First-principles data

NbPO5 in P4/nmm by DFT (PBEsol) -> formation energy -2.5 eV per atom